Simulation summary

clean (111) surface of iridium, surface Ir atom (bonded to 9 Ir, and to W of the adsorbate; 0.3 Å above the adsorbate-free surface's top heavy atom) beside intact adsorbed WCl6, coverage 0.98 per nm² | r²SCAN ΔSCF on r²SCAN+rVV10 geometries (remark: its lab check passed, but had no case like this; at best metastable, as a reacted form is lower) | core-level Ir 4f7/2 binding energy (from the Fermi level, calibrated to one measured line): 60.80 eV | core-level Ir 4f7/2 binding-energy shift (relative to the substrate's own line): -0.01 eV | initial-state part of the Ir 4f7/2 shift (relative to the substrate's own line): -0.31 eV | final-state (screening) part of the Ir 4f7/2 shift (relative to the substrate's own line): 0.30 eV